DFT results

a-InGaZnO<sub>4</sub> obtained at a quenching rate of 3 K ps⁻¹, In atom (with a share of the trapped electrons; neighbours O at 2.16, 2.22, 2.24, 2.27 and 2.36 Å; nearest metal Ga at 2.76 Å; 4.39 Å from the defect) at interstitial H (charge -1; as a hydroxyl; nearest metals Zn at 2.3 Å, Zn at 2.5 Å, In at 2.6 Å, In at 2.6 Å and Ga at 3.0 Å); DFT-r2SCAN (remark: a learned potential made the glass; it may ionize in a larger cell; metals trap two of the electrons, and in HSE06 such forms are almost never as stable as charge +1); gain of s electrons in the atom's sphere (relative to the same atom without the defect) 0.10